Task: estimate the r2SCAN result for TiSiC2 [P-4m2].
Answer: average electron effective mass 0.47 m0

Task: estimate the WC result for cubic boron monoarsenide [F-43m] (biaxial ε∥ = -1.2%, (111) plane).
Answer: average electron effective mass 0.30 m0

Task: estimate the r2SCAN result for 2H-silver gallate.
Answer: average electron effective mass 0.35 m0

Q: What does PBE give for cubic BaSnO3 [Pm-3m] (at 10 GPa)?
A: The average electron effective mass is 0.18 m0.
In experiments on BaSnO3 (cubic perovskite, Pm-3m), the electron mass is 0.19 m_e (film, 1.6e+19 carriers per cm³, n-type doped).